{"compound": "amorphous HfF4", "system": "ligand transfer F* + BCl3 → Cl* + BFCl2, which hands Cl to a top Hf atom (originally bonded to 6 F), 1.39 nm² cell", "method": "rev-vdW-DF2//r2SCAN+rVV10", "remark": "r2SCAN+rVV10 missed its lab check on barriers; a lower path may exist; much of the barrier may be the way back from a partly reacted state; one site of one small amorphous model", "energy of the TS referenced to the separated reactants [eV]": -0.21, "reverse activation energy from the adsorbed products [eV]": 0.24, "maximum energy climb along the path through desorption, from any state to a later one [eV]": 0.11}
{"compound": "Si–H bond cleavage in SiHF2-H by H2O in aqueous solution", "system": "pure water, 3 explicit water molecules added, via the associative pathway", "method": "ωB97M-V/SMD//B3LYP-D4", "remark": "this method missed its lab check; the change with temperature is unreliable", "Δ‡G at 80 °C (greatest increase from the reactants or any preceding local minimum) [kJ mol⁻¹]": 74.3, "log10 of the per-bond transition state theory rate in s⁻¹ at 80 °C in pure H2O": 1.9, "Δ‡G at 160 °C (greatest increase from the reactants or any preceding local minimum) [kJ mol⁻¹]": 86.1, "log10 of the per-bond transition state theory rate in s⁻¹ at 160 °C in pure H2O": 2.6}
{"compound": "dissociative electron capture by gaseous W(CO)2(NO) to form the W(CO)(NO)⁻ anion and neutral CO", "method": "ωB97M-V//ωB97X-D3(BJ)", "remark": "not checked against measurements; spin-contaminated", "thermodynamic threshold (T = 0 K) [eV]": 0.04}
{"compound": "adsorbate-free Ru (0001) facet", "system": "O atom (bonded to Mo, and to Ru of the surface; one of 2 alike) of intact adsorbed MoO2Cl2, adsorbed at a surface density of 0.99 × 10¹⁴ per cm²", "method": "PBEsol ΔSCF on r2SCAN+rVV10 geometries", "remark": "not checked against measurements; partly dissociated, with a bond stretched by over 18%; at best metastable, as a reacted form is lower", "ΔEB(O 1s) relative to Mo-bonded O in MoO2Cl2 gas with the surface's pre-adsorption work function added [eV]": -3.25}
{"compound": "SiH4 on the Si(100)-(2×1):H surface, one H on every dimer atom", "system": "adsorbed without dissociation, 0.85/nm²", "method": "r2SCAN+rVV10", "surface deformation energy [eV]": 0.00, "ΔE_def of the adsorbate [eV]": 0.00, "adsorbate-slab interaction energy, excluding deformation energies [eV]": -0.19, "nonlocal vdW term of the adsorption energy [eV]": -0.14, "ΔZPVE upon adsorption [eV]": 0.04, "highest harmonic vibrational frequency of the adsorbate [1/cm]": 2239}
{"compound": "amorphous In-Ga oxide (In:Ga = 1:5)", "system": "Ga atom (neighbours O at 1.93, 1.94, 1.97 and 2.03 Å; H at 1.58 Å; nearest metal Ga at 2.73 Å; 1.58 Å from the defect) at an O vacancy holding two H (charge 0; as two H on metals; the missing O was bonded to 3 Ga; nearest metals Ga at 2.0 Å, Ga at 2.0 Å, Ga at 2.5 Å, Ga at 3.2 Å and Ga at 3.6 Å)", "method": "r2SCAN ΔSCF", "remark": "not checked against measurements; a learned potential made the glass", "Ga 2p BE shift vs. mean Ga BE of the defect-free film [eV]": -0.44}
{"compound": "Hf0.5Zr0.5O2:In (18.8 cat%) in the monoclinic P21/c phase with compensating V_O on 4.69% of sites", "system": "unstressed, disorder represented by a single Hf13Zr13In6O61 quasirandom cell", "method": "HSE06", "direction-averaged clamped-strain static permittivity": 16.9, "smallest principal component of the clamped static dielectric tensor": 14.6, "intermediate principal value of the clamped static dielectric tensor": 17.5, "highest principal static relative permittivity at constant strain": 18.5}
{"compound": "Ca-substituted SrTiO3 perovskite (1 Ca replacing Ti, 1 O vacancy, 4-f.u. cell)", "system": "most favorable arrangement found, cell and ions relaxed, space group Cm (No. 8), referred to pseudo-cubic axes a ≤ b ≤ c", "method": "PBEsol", "remark": "not checked against measurements; the perovskite cell is partly reconstructed; an anion lies between two sites, so this means little; the cell is polar, so this may be a frozen ferroelectric's response; omits the quantum motion that keeps real SrTiO3 non-polar; includes local shifts around the defects", "ionic polarization calculated from formal charges [μC/cm2]": 34.3}
{"compound": "the gas-phase dissociation HOI⁺ → OH⁺ + I", "method": "ωB97M-V//ωB97X-D3(BJ)", "remark": "not checked against measurements", "D(0 K) [eV]": 5.24}
{"compound": "near-interfacial H_i defect in the SiO2-on-4H-SiC(1-100) structure", "system": "depth of 0.9 Å in amorphous SiO2 from interface 1, 1 O neighbor(s) in charge state +1, 1 O neighbor(s) in charge state -1", "method": "HSE06", "remark": "one site in one model; the H stays a proton, with its electrons on the stack's own atoms; this method missed its lab check; includes rebonding", "1D configuration coordinate offset ΔQ, charge states +1/-1 [amu^½ Å]": 7.1}
{"compound": "low-cristobalite SiO2(101) with 4.9 single silanol groups per square nanometre", "system": "reaction O-HfCl3* + H2O + H2O → O-HfCl2(OH)* + HCl + H2O (co-reactant's ligand exchange; following O-H* + HfCl4 → O-HfCl3* + HCl; the grafted Hf is bonded to one O and one OH of the surface), slab model with a 1.63 nm² lateral cell", "method": "r2SCAN+rVV10", "remark": "the saddle may be that of another motion", "zero-point vibrational contribution to the activation energy out of the adsorbed precursor state [eV]": -0.14, "zero-point energy correction to the transition-state energy relative to the separated reactants [eV]": 0.10}
{"compound": "amorphous InGaZnO4 cooled from the melt at 3 K/ps", "system": "O atom (bonded to 1 In, 1 Ga and 1 Zn at 1.83 to 2.21 Å), defect-free quenched configuration #7", "method": "LAK on r2SCAN geometries", "remark": "such values missed their lab check; a learned potential made the glass", "¹⁷O NMR quadrupolar coupling parameter C_Q [MHz]": 3.15}
{"compound": "interstitial Mo inside the layer in free-standing monolayer MoS2 (2H) under 2% biaxial tension", "method": "r2SCAN+rVV10", "remark": "not checked against measurements", "neutral defect formation energy referenced to bcc Mo [eV]": 3.53, "ΔEf, neutral charge state, Mo-rich conditions [eV]": 3.53, "ΔEf, neutral charge state, S-rich conditions [eV]": 6.27}
{"compound": "Al0.75Sc0.25N (wurtzite), Zr content 6.25% of cation sites, compensating cation vacancies 2.08% of cation sites", "system": "unstressed, disorder represented by a single Al32Sc12Zr3N48 quasirandom cell", "method": "r2SCAN", "remark": "the same calculation in r2SCAN+rVV10 missed its lab check", "piezoelectric coupling coefficient kt^2 [%]": 19.2}
{"compound": "magnesia", "system": "manganese interstitial", "method": "DD-RSH-CAM", "remark": "a lower state may be missing; this method missed its lab check on levels", "emission FWHM at 300 K for hole capture in charge state +1 [eV]": 0.76}
{"compound": "B19 MoPt", "method": "TASK", "remark": "not checked against measurements", "Fermi surface area (both spin channels included) [Å⁻²]": 31.3, "average Fermi velocity [×10⁵ m/s]": 5.84, "DOS at EF [states/(eV atom)]": 0.649}
{"compound": "Zn at the Σ13 (320)[001] symmetric tilt grain boundary in fcc Cu", "system": "one solute atom per 0.69 nm²", "method": "RPBE", "remark": "only its sign in r2SCAN was checked against measurements", "change in Griffith work of interfacial separation per solute atom (Rice-Wang, negative if embrittling), solute kept at the site where cleavage finds it [eV]": -0.09}
{"compound": "4H-carborundum", "space_group": "P63mc", "system": "Si vacancy, polytype 4H, cubic (k) Si site, charge state +2, N_def = 1E20 cm^-3, temperature 300 K, RTA solution, carrier scattering of phonons omitted", "method": "r2SCAN + T-matrix and Boltzmann transport", "remark": "this method missed its lab check on dopants that give free carriers; the defect's scattering is probably a little low; the change in the bonds probably reaches beyond the atoms calculated; rough, as its electronic state depends on the k-points; a lower structure may have been missed; this charge state may not be the stable one; sensitive to a small gap between the defect's levels", "50% accumulation frequency of the lattice thermal conductivity [THz]": 2.4, "MFP below which phonons contribute 50% of the lattice thermal conductivity [nm]": 1900}
{"compound": "adlayer of Me-amd on Ru/Si-terminated CsCl-type RuSi(110)", "system": "0.97 nm² cell, Me-amd: N,N'-dimethylacetamidinate", "method": "rev-vdW-DF2", "work function Φ at 4.1 nm⁻² [eV]": 2.43, "mean Bader charge per adsorbate at 4.1 per nm² [e]": -0.60}
{"compound": "the gas-phase ion-pair formation e⁻ + GaMe2(tBu) → GaMe(tBu)⁺ + CH3⁻ + e⁻", "method": "ωB97M-V//ωB97X-D3(BJ)", "remark": "not checked against measurements", "thermodynamic threshold (T = 0 K) [eV]": 8.86}
{"compound": "clean α-Al2O3(0001) slab", "system": "surface Al atom (bonded to 3 O, and to Br of the adsorbate; 0.5 Å above the adsorbate-free surface's top heavy atom) beside reacted SiBr4 (split into Br3Si (on Al and O) and Br (on Al)), adsorbed at a surface density of 0.73 × 10¹⁴ per cm²", "method": "r2SCAN ΔSCF on r2SCAN+rVV10 geometries", "remark": "its lab check passed, but had no case like this; its calibration, in a metal, may not carry over; other products may be lower", "Al 2p3/2 core-level binding energy (CLBE, from the surface's pre-adsorption vacuum level, aligned to one measured peak) [eV]": 77.88}
{"compound": "ordered Hf0.5Zr0.5O2", "space_group": "Pc", "system": "copper at the hafnium position, polar orthorhombic phase, Hf and Zr in alternate (001) planes, charge +2, spin 3/2, about C1 symmetry, nucleus: Zr with 7 O at 2.02 to 2.27 Å, 4.8 Å from the atom with the most spin", "method": "r2SCAN on HSE06 geometries", "remark": "not checked against measurements; a lower, rearranged state exists", "⁹¹Zr quadrupole coupling constant CQ [MHz]": -36.7}
{"compound": "Ta at the coincidence interface of Ru(0001) with β-Si3N4(0001)", "system": "one solute atom per 1.58 nm², with Si3N4 strained 2.6% and 2.6% to fit a 25:3 surface-cell match at 30° rotation", "method": "RPBE", "remark": "the same calculation in r2SCAN missed its lab check; an idealized interface, with no sites tried inside the Si3N4", "Rice-Wang ΔW_sep per solute, solute retained on the cleaved Ru surface (< 0 embrittling) [eV]": 0.59}
{"compound": "free-standing (110) film of 16 cation layers cut from zinc blende (F-43m) AlN", "system": "clean slab, indexed to a 4.4 × 4.4 × 4.4 Å bulk cell", "method": "r2SCAN on r2SCAN+rVV10 geometries", "remark": "not checked against measurements", "specific surface energy (mean of both faces) [J m-2]": 2.55, "total energy with respect to the bulk wurtzite structure (space group P63mc) [meV per cation]": 315.5, "energy of the crystal that it was cut from relative to the bulk wurtzite (P63mc) phase [meV per cation]": 48.1, "vacuum-level difference ΔE_vac between the two sides (absolute value) [eV]": 0.01}
{"compound": "the gas-phase ligand exchange RhCl3 + Si2H6 → RhHCl2 + SiH3SiH2Cl", "method": "ωB97X-D3(BJ)", "newly formed Rh–H bond distance in product 1 [Å]": 1.51, "Rh–H Mayer bond order in the first product (new bond)": 0.94, "Hirshfeld charge of Rh in the first product [e]": 0.44, "Si–Cl internuclear separation for the new bond in the second-listed product [Å]": 2.06, "Si–Cl Mayer bond order in the second product (new bond)": 1.11, "partial atomic charge (Hirshfeld) of the reaction-center Si in product 2 [e]": 0.25}
{"compound": "gaseous ZrCl4(SMe2)", "system": "name: tetrachloro(dimethyl sulfide)zirconium", "method": "r2SCAN-D4//ωB97X-D3(BJ)", "remark": "not checked against measurements", "vertical ionization energy [eV]": 9.48, "adiabatic ionization energy (AIE) with the cation as a loose complex of fragments [eV]": 8.71, "EA_v [eV]": 0.80, "EA_adiab [eV]": 1.23, "anion VDE [eV]": 1.53}
{"compound": "free pair of neutral iron and thallium atoms", "system": "pair energy minus the sum of the isolated-atom energies, lowest state found", "method": "scalar-relativistic MP2", "remark": "not checked against measurements; lacks spin-orbit coupling, which matters here", "E_int at R = 2.4 Å [eV]": 0.011}
{"compound": "BCl3 adsorbed on bare W(110)", "system": "coverage 0.88 per nm², intact", "method": "rev-vdW-DF2", "remark": "at best metastable, as a reacted form is lower in r2SCAN+rVV10", "shortest bond from adsorbate Cl to surface W [Å]": 2.55}
{"compound": "an extra Cu atom in amorphous CaMgSi2O6", "system": "charge +1, Fermi level at mid-gap, mean over cells' lowest sites", "method": "PBEsol on r2SCAN geometries", "remark": "not checked against measurements; a learned potential made the glass", "E_sol (ref. bulk Cu) [eV]": 1.06, "incorporation energy relative to an isolated Cu atom [eV]": -3.01}
{"compound": "polar orthorhombic (Pca21) HfO2 with Zr on 25% of the cation sites, with the dopants filling adjacent cation planes in turn, normal to the polar phase's a axis", "system": "stress-free, Hf24Zr8O64 cell", "method": "PBEsol", "direction-averaged clamped-strain static permittivity": 23.2, "κ along the long axis a (static, fixed strain)": 20.5, "constant-strain static dielectric constant, b-axis component": 25.7, "static dielectric constant along the polar c axis at fixed strain": 23.4}
{"compound": "the reaction CH3CHCHC* → CH2CHCHC* + H* on Ir(111)", "method": "r2SCAN+rVV10//rev-vdW-DF2", "remark": "not checked against measurements", "reaction energy relative to isolated adsorbed species, without coadsorbate interactions [eV]": -0.30}
{"compound": "clean (001)-oriented monoclinic HfO2 surface", "system": "surface O atom (bonded to 2 Hf, and to Al of the adsorbate; 0.1 Å above the adsorbate-free surface's top heavy atom; O-Hf 1.98 to 2.45 Å, O-adsorbate Al 1.78 Å) beside reacted AlMe3 (split into C2H6Al (on Hf and O) and CH3 (on Hf)), adsorbed at a surface density of 0.95 × 10¹⁴ per cm²", "method": "r2SCAN ΔSCF on r2SCAN+rVV10 geometries", "remark": "its lab check passed, but had no case like this; the surface is metastable, as it has a lower form; other products may be lower", "O 1s core-level binding energy (CLBE, from the surface's pre-adsorption vacuum level, aligned to one measured peak) [eV]": 535.65, "O 1s BE shift from the substrate signal [eV]": -0.40, "ΔBE_initial(O 1s) vs. substrate peak [eV]": -0.72, "final-state relaxation term in BE(O 1s) − BE(substrate O 1s) [eV]": 0.32}